Simulation summary

When substitutional N on the C site at the (3,1) single Shockley stacking fault on the (0001) plane in SiC [P63mc, #186] (polytype 4H, Zhdanov indices listed towards the silicon face, defect charge +1, with respect to its bulk h site on whichever side of the polar fault is lower in energy) is calculated with HSE06 on r²SCAN geometries (VASP) (remark: not checked against measurements; uncertain by about 0.005 eV from the potential step across the fault), the site energy (0.9 Å from the fault's middle towards the cation face, in cubic stacking) is 0.117 eV, the site energy (1.6 Å from the fault's middle towards the anion face, in cubic stacking) is 0.040 eV and the site energy (4.1 Å from the fault's middle towards the anion face, in hexagonal stacking) is 0.002 eV.